## wurtzite Si$_{0.5}$Ge$_{0.5}$ (space group No. 186), -3.6% uniaxial strain along [0001]
PBE results
volume: 21.5 Å³ per atom

## tetragonal BaSrTi$_{2}$O$_{6}$ (space group No. 99)
PBEsol results
remark: without LO-TO splitting
highest zone-center phonon frequency: 748 cm⁻¹

## rhombohedral MgZn$_{5}$O$_{6}$ (space group No. 146)
optB88-vdW results
hole mass (harmonic mean over directions): 0.604 m_e

## hexagonal Li$_{3}$Bi (space group No. 194)
PBE results
lowest optical phonon at the zone centre (negative if imaginary): 38.93 cm⁻¹

## orthorhombic Fe$_{6}$CdGe$_{6}$ (space group No. 63)
PBE results
largest spin moment on one atom: 1.940 μB

## tetragonal RhCu$_{2}$Al (space group No. 123)
revTPSS results
volume: 12.4 Å³ per atom

## MgHg3Se2Te2 (space group P3m1)
PET-OMat-S (machine-learned potential) results
lowest optical phonon at the zone centre (negative if imaginary): 12.60 cm⁻¹

## tetragonal V$_{2}$ReO$_{6}$ (space group No. 136)
PBE+U results
volume: 11.1 Å³ per atom